Crystal	Space group	Case	Method	Remark	Result
AlAs (aluminum arsenide)	F4̄3m	Be_Al at the Al core of the 30° Shockley partial dislocation, Burgers vector 1/6⟨112⟩, line along ⟨110⟩, glide plane (111), core structure: glide set, with its core atoms paired along the line, one defect per 16.1 Å of line	r²SCAN	not checked against measurements; includes the potential of a charged line, which depends on the cell	charge transition level ε(+1/-1) at the dislocation core, relative to the bulk VBM 1.30 eV
AlN (aluminum nitride)	P6₃mc	In_Al at the perfect basal screw dislocation, Burgers vector 1/3⟨11-20⟩, line along ⟨11-20⟩, core structure: shuffle set, in the middle of a six-membered ring, one defect per 12.4 Å of line	r²SCAN	not checked against measurements	charge transition level ε(0/-2) at the dislocation core, relative to the bulk VBM 4.12 eV
SiC (silicon carbide)	P6₃mc	oxygen replacing carbon at the silicon-core 90° Shockley partial basal dislocation, 4H polytype, Burgers vector 1/3⟨1-100⟩, line along ⟨11-20⟩, glide plane (0001), core structure: glide set, with the single-period reconstruction, one defect per 12.3 Å of line	r²SCAN	not checked against measurements	charge transition level ε(+2/+1) at the dislocation core, relative to the bulk VBM 0.82 eV; charge transition level ε(+1/0) at the dislocation core, relative to the bulk VBM 1.28 eV; ε(+2/+1) − E_VBM in the bulk 1.70 eV; ε(+1/0) − E_VBM in the bulk 1.97 eV